According to MACE-MPA-0 (machine-learned potential), orthorhombic GeSi2O6 [C222] (+1% uniaxial deformation along [001]) has a cell volume per atom of 15 Å³ per atom. According to r2SCAN meta-GGA, tetragonal BiZn3 [I4/mmm] has a cell volume per atom of 20 Å³ per atom. According to DFT (PBE), tetragonal RuNbPb2O6 [P4/mmm] ((001) plane strained biaxially by -2.25%) has a cell volume per atom of 13 Å³ per atom. According to optB88-vdW, 1T-HfSe2 [P-3m1] (+1.5% biaxial strain in the (0001) plane) has a cell volume per atom of 26 Å³ per atom. According to optB88-vdW, CdI2-type hafnium disulfide ((0001) plane strained biaxially by +3%) has a cell volume per atom of 23 Å³ per atom. According to DFT (PBE), monoclinic ordered PtGe0.25Si0.75 [Pm] has a cell volume per atom of 16 Å³ per atom. At the SevenNet-0 (machine-learned potential) level, Sc3In2N5 [I4/mmm] shows a cell volume per atom of 12 Å³ per atom. According to DFT (PBEsol), TiCoPtAl [P4mm] has a cell volume per atom of 14 Å³ per atom.